Simulation summary

PET-OMat-S (machine-learned potential) gives RhPt3B4 [C222] (remark: doubtful: the cell is unstable against strain in DFT) a shear modulus (Hill average) of 43.03 GPa, a Young's modulus (Hill average) of 119.6 GPa, a Poisson's ratio (Hill average) of 0.390, a longitudinal speed of sound in a polycrystal of 4.638 km/s, a transverse speed of sound in a polycrystal of 1.973 km/s and an elastic Debye temperature of 277.3 K.
r²SCAN gives 4H-Cu [P63/mmc] (remark: without LO-TO splitting) a highest zone-center phonon of 254 cm⁻¹.
r²SCAN+rVV10 predicts that CoI3 [R-3] has a lowest optical phonon at the zone centre (negative if imaginary) of 62.78 cm⁻¹.
r²SCAN gives NiCo2Pt [P4/mmm] a magnetic moment of 1.3 μB per atom.
PBEsol gives KIrO2 [P6_3/mmc] an elastic constant C13 of 59.91 GPa, an elastic constant C33 of 175.3 GPa, an elastic constant C44 of 51.18 GPa, a Poisson's ratio (Hill average) of 0.253, a longitudinal speed of sound in a polycrystal of 5.189 km/s and a transverse speed of sound in a polycrystal of 2.983 km/s.
PBEsol gives GaSbO4 [P21/c] a lowest optical phonon at the zone centre (negative if imaginary) of 115.7 cm⁻¹.
r²SCAN gives half-Heusler TaPtGa (ε_[110] = +2%, uniaxial) a theoretical band gap of 1.2 eV.
PBEsol gives Cs2CdSnI6 [Fm-3m] a formation energy of -1.1 eV per atom.
PBEsol gives Na3MnH6 [R-3] ((11-20) plane strained biaxially by -2.4%) a magnetic moment of 0.2 μB per atom.
WC gives ordered Mg0.6Zn0.4O [I4/mmm] (under +5.4% shear between [001] and [100]) a theoretical smallest direct gap of 2.973 eV.
PBEsol predicts that In2AlGaN3As [Pm] has a density of states within about 0.4 eV of the Fermi level of 0.130 states/eV per atom, a highest zone-centre vibration of the computed cell of 626.6 cm⁻¹ and an energy of mixing from In2Al2N3As and In2Ga2N3As in the Pm structure of -3.073 meV/atom.
HSE06 predicts that ZrO2 [P4_2/nmc] has a theoretical smallest direct gap of 5.836 eV. Measurements on ZrO2 (tetragonal, P42/nmc) find a smallest direct gap of 5.87 eV (film, nanostructure, 5 nm layers in Al2O3 nanolaminate, Al2O3 absorption subtracted, optical transmission and reflection).